DFT results

When the band of the C-H stretch of CH bonded to three C (4 modes per cell) at the reacting site after the step C-H* + MoO2Cl2 → C-MoO2Cl* + HCl on diamond(111) with each topmost C atom bonded to one H atom (0.9 nm² cell) is calculated with rev-vdW-DF2 (remark: not checked against measurements; the product may have lower forms), the IR intensity per cell with the field normal to the surface is 6.8 km/mol.

We ran PBEsol on the band of the antisymmetric C-H stretch of CH3 bonded to Si (6 modes per cell) at the reacting site after the step O-H* + SiMe3(NMe2) → O-SiMe3* + HNMe2 on a-Al₂O₃ (7.2 OH/nm²) (1.1 nm² cell) (remark: not checked against measurements; one small patch, and a learned potential made the glass; the product may have lower forms) and found that its IR intensity per cell with the field normal to the surface is 19 km/mol.

We ran PBEsol on the band of the symmetric C-H stretch of CH3 bonded to Si (3 modes per cell) at the reacting site after the step O-H* + SiMe3(NMe2) → O-SiMe3* + HNMe2 on hydroxylated wurtzite ZnO(0001), with 5.6 bridging OH per nm² (1.1 nm² cell) (remark: not checked against measurements; the slab has an unscreened polarization field; the product may have lower forms) and found that its IR intensity per cell with the field normal to the surface is 1.9 km/mol.

We ran r2SCAN+rVV10 on the band of the bend of OH bonded to Si (the higher in wavenumber of 2 such; one mode per cell) on 4H-SiC(0001) with 1 ML of OH atop the surface Si atoms (1.0 nm² cell) (remark: not checked against measurements; an idealized termination) and found that its IR intensity per cell with the field normal to the surface is 400 km/mol.

We ran rev-vdW-DF2 on the band of the torsion of OH bonded to Si (mixed with the Si-O stretch of OH bonded to Hf and Si; one mode per cell) at the reacting site before the step Hf-O-H* + SiH3(NiPr2) → Hf-O-SiH3* + HNiPr2 (earlier: HfCl4 binds at O-H and loses Cl as HCl, then H2O replaces the grafted group's Cl with OH, releasing HCl (three times)) on α-cristobalite SiO₂(101) surface with 4.9 single silanol groups per nm² (1.6 nm² cell) (remark: not checked against measurements) and found that its IR intensity per cell with the field normal to the surface is 16 km/mol.

When the band of the antisymmetric deformation of CH3 bonded to O (6 modes per cell) at the reacting site after the step N-H* + Hf(OMe)4 → N-Hf(OMe)3* + MeOH on β-Si₃N₄(0001) covered with NH₂ (6.0 nm⁻²) and NH (6.0 nm⁻²) (1.5 nm² cell) is calculated with PBEsol (remark: not checked against measurements; the product may have lower forms), the IR intensity per cell with the field normal to the surface is 4.7 km/mol.

We ran PBEsol on the band of the wag of SiH2 bonded to two Si (one mode per cell) at the reacting site before the step SiH2* → Si* + H2(g) (bridging the two atoms of one dimer (Si and Si)) on otherwise clean Si(001)-2×1 (2.4 nm² cell) (remark: not checked against measurements) and found that its IR intensity per cell with the field normal to the surface is 0.0 km/mol.

When the band of the wag of NH2 bonded to two Hf (mixed with the twist of NH2 bonded to two Hf; 4 modes per cell) on aminated monoclinic HfO2(001), with 3.8 bridging NH2 and 3.8 bridging OH per nm² (1.1 nm² cell) is calculated with rev-vdW-DF2 (remark: not checked against measurements), the IR intensity per cell with the field normal to the surface is 2.3 km/mol.

We ran r2SCAN+rVV10 on the band of the Ge-O stretch of OH bonded to Ge (3 modes per cell) at the reacting site before the step O-H* + SiMe3(NMe2) → O-SiMe3* + HNMe2 on Ge(100)-(2×1), with one OH and one H on each dimer, and every OH on the same side of the row (1.3 nm² cell) (remark: not checked against measurements; this method's intensities are noisy on Si and Ge, and weak ones by twofold or more) and found that its IR intensity per cell with the field normal to the surface is 80 km/mol.

When the band of the bend of NH bonded to three Al (the 3rd highest in wavenumber of 4 such; one mode per cell) at the reacting site after the step N-H* + SiMe3(NMe2) → N-SiMe3* + HNMe2 on AlN(101̄0) with NH₂ and H coadsorbed one per site on all first-layer Al and N atoms respectively (0.9 nm² cell) is calculated with r2SCAN+rVV10 (remark: not checked against measurements; the product may have lower forms), the IR intensity per cell with the field normal to the surface is 15 km/mol.

We ran rev-vdW-DF2 on the band of the O-H stretch of OH bonded to two Zr (6 modes per cell) on hydroxyl-covered monoclinic ZrO₂(1̄11) with 4.5 bridged OH groups per nm² (1.3 nm² cell) (remark: not checked against measurements) and found that its IR intensity per cell with the field normal to the surface is 39 km/mol.

We ran rev-vdW-DF2 on the band of the torsion of CH3 bonded to N (the lower in wavenumber of 2 such; 4 modes per cell) at the reacting site after the step Hf(NMe2)4 → Hf(NMe2)3* + NMe2* on bare Ru(0001) surface (1.0 nm² cell) (remark: not checked against measurements; the product may have lower forms) and found that its IR intensity per cell with the field normal to the surface is 0.3 km/mol.

When the band of the skeletal bend at Si bonded to three C and O (mixed with the skeletal bend at In bonded to six O; antisymmetric In-O stretch of O bonded to two In and Si; the higher in wavenumber of 2 such; one mode per cell) at the reacting site after the step O-H* + SiMe3(NMe2) → O-SiMe3* + HNMe2 on (111)-oriented bixbyite In₂O₃ with a hydroxylated surface (bridging OH: 3.4 nm⁻²) (1.8 nm² cell) is calculated with rev-vdW-DF2 (remark: not checked against measurements; the product may have lower forms; less sure, as it couples to atoms that were held), the IR intensity per cell with the field normal to the surface is 0.7 km/mol.